hybrid DFT (HSE06) gives Al3BGaInP6 (Cm) (remark: doubtful: the cell and its end members may not have kept one structure) an energy relative to the composition-weighted average of GaAl4BP6 and GaIn4BP6 in their Cm forms of 21.26 meV per atom.